When perovskite InCrO3 is calculated with r2SCAN+U, the me* is 0.36 m_0. When CdSn9Sb2O24 (P2, No. 3) is calculated with r²SCAN, the me* is 0.22 m_0. We ran r²SCAN on Zn2Sb3Br (C2/c, No. 15) and found that its me* is 0.27 m_0. When ScRhTe (F-43m) is calculated with r²SCAN, the me* is 0.53 m_0. We ran r²SCAN on the rubidium gold oxide RbAuO2 (Cmcm, No. 63) and found that its me* is 1.34 m_0. We ran r²SCAN on ZnSb2O6 (P-31m, No. 162) and found that its me* is 0.27 m_0. When CrSeBr (Pmmn, No. 59) is calculated with r²SCAN, the me* is 0.68 m_0. When the potassium lead oxide K2PbO3 (Cmc2_1, No. 36) is calculated with r²SCAN, the me* is 0.53 m_0. When GeBr2 (P-3m1, No. 164) is calculated with r2SCAN+D4, the me* is 0.41 m_0. We ran r²SCAN on ZnGaSnP3 (C2221) and found that its me* is 0.18 m_0. When the rubidium sodium thallium iodide Rb2NaTlI6 (Fm-3m, No. 225) is calculated with r2SCAN+rVV10, the me* is 0.19 m_0. We ran r2SCAN+rVV10 on pyrite-type CdO2 and found that its me* is 2.41 m_0. We ran r2SCAN+rVV10 on the magnesium zirconium nitride MgZrN2 (P-6m2, No. 187) and found that its me* is 0.54 m_0. When the thallium niobium sulfide Tl3NbS4 (I-43m, No. 217) is calculated with r²SCAN, the me* is 1.92 m_0. When HgIBr (Pmmn, No. 59) is calculated with r2SCAN+D4, the me* is 0.25 m_0. When Sr2AlSbO6 (P4/mmm, No. 123) is calculated with r²SCAN, the me* is 0.35 m_0. We ran r²SCAN on CsKO (C2/m) and found that its me* is 0.43 m_0. When KSbS2 (C2/c) is calculated with PBE, the me* is 0.67 m_0. When ZnGeAsP (I2_12_12_1, No. 24) is calculated with r²SCAN, the me* is 0.19 m_0. When CsCd4As2I3 (P-4m2, No. 115) (carriers: electrons) is calculated with HSE06 with spin-orbit coupling where it matters, the me* is 0.17 m_0. We ran r2SCAN+rVV10 on CrTeI (I4_1md, No. 109) and found that its me* is 0.62 m_0. When CaGeN2 (P2_12_12_1, No. 19) is calculated with r²SCAN, the me* is 0.35 m_0. When RbZn4AsP2 (R-3m) is calculated with r²SCAN, the me* is 0.31 m_0. We ran r²SCAN on inverse spinel MgGa2O4 (Imma, No. 74) and found that its me* is 0.29 m_0. We ran r2SCAN+rVV10 on SrMg5SbAs3 (P3m1, No. 156) and found that its me* is 0.38 m_0. When the radium tin sulfide Ra3SnS4 (R3m, No. 160) is calculated with r2SCAN+rVV10, the me* is 0.61 m_0. When cubic double perovskite Ba2CaMoO6 is calculated with r²SCAN, the me* is 0.93 m_0. When the silver mercury aluminum selenide Ag2HgAl2Se5 (C2, No. 5) is calculated with r²SCAN, the me* is 0.16 m_0. We ran r²SCAN on spinel Y2CdS4 (Fd-3m) and found that its me* is 0.28 m_0. When CuSi2P3 (Cmc21) is calculated with r²SCAN, the me* is 0.41 m_0. When Ge3Ir2Se3 (R-3, No. 148) is calculated with r2SCAN+rVV10, the me* is 0.37 m_0. When the sodium niobium oxide NaNbO2 (P-6m2, No. 187) is calculated with r²SCAN, the me* is 1.26 m_0.